First-principles data

LiBiS2 [P3m1]
functional: r²SCAN
volume per atom: 23.5 Å³ per atom

CsNbMoTe4 [Pbcm], temperature: 600, bands: hse06, carriers: holes, doping: 19
functional: strained cells' stresses (r2SCAN)
longitudinal modulus C$_{L}$ as entered in AMSET: 54 GPa

AlP [P42/mnm]
functional: r²SCAN
formation enthalpy: -0.67 eV per atom
experiment: AlP (F-43m): formation enthalpy = -0.8628 eV/atom (single crystal, 298 K)

PtSe [P4$_{2}$/m], temperature: 300
functional: r²SCAN
phonon thermal conductivity along the c axis at room temperature from r2SCAN Boltzmann transport calculations: 15.14 W m⁻¹ K⁻¹
lattice thermal conductivity enhancement on isotopic purification at room temperature (r2SCAN): 1.7 %

ordered RbBr$_{0.5}$Cl$_{2.5}$ [Pmc2$_{1}$], (102) surface plane
functional: r2SCAN+rVV10
γ$_{surf}$: 0.22 J m⁻²

Sr$_{2}$Zr$_{7}$O$_{16}$ [R$\bar{3}$]
functional: r²SCAN
total (electronic + ionic) dielectric constant: 20.4

HgIn$_{6}$Te$_{4}$ [P$\bar{1}$], (001) surface plane
functional: r2SCAN+rVV10
γ$_{surf}$: 0.37 J m⁻²

Sr$_{4}$Si$_{4}$C$_{3}$ [P2$_{1}$]
functional: r²SCAN
incompressibility: 43 GPa